First-principles data

Crystal	Symmetry	Case	Theory	Remark	Result
Sc2SiGeO7	Cm	-	DFT-PBEsol	-	calculated band gap 4.5 eV
NbCa2N3	C2/c	-	r2SCAN+D3(BJ)-ATM	-	lowest optical phonon at the zone centre (negative if imaginary) 47.91 cm⁻¹; mean electronic relative permittivity 6.123; long-wavelength refractive index (mean over directions) 2.474
InZrSe	P4/nmm	-	SCAN+rVV10	-	formation energy -0.9 eV/atom
ordered ZnS0.8Te0.2	R3m	under 3 GPa	WC	-	volume 20 Å³/atom
In2MgSiO6	R-3	-	DFT-PBEsol	-	formation energy -2.2 eV/atom
Li2AuHf	F-43m	in the HfAuZn2 lattice	vdW-DF3-opt2	-	lowest optical phonon at the zone centre (negative if imaginary) 120.3 cm⁻¹
ordered Ti0.5Hf0.5S0.5Se1.5	P3m1	-	rVV10	-	formation energy -1.3 eV/atom
MgMoN2	P63/mmc	+3% biaxial strain in the (0001) plane	WC	-	calculated band gap 0.2 eV
ordered Hf0.75Zr0.25Se2	P-3m1	under 1 GPa	r2SCAN+rVV10	-	lattice constant a 3.743 Å; lattice constant c 24.31 Å; density 7.083 g/cm³; mean distance to the nearest neighbour 2.667 Å; shortest distance from Hf to its first shell of neighbours 2.663 Å; longest distance from Hf to its first shell of neighbours 2.664 Å
GaZrGe2	I4/mmm	-	PET-OMAD-S (machine-learned potential)	-	lowest optical phonon at the zone centre (negative if imaginary) 97.48 cm⁻¹
BiMgRb	P4/nmm	biaxially strained by -1.5% in the (110) plane	DFT-r2SCAN	-	calculated smallest direct gap 0.967 eV
HgCd2S2Te	Imm2	+3% (010) biaxial strain, out-of-plane dimension fixed	DFT (LDA)	without LO-TO splitting	highest zone-center phonon frequency 262 cm-1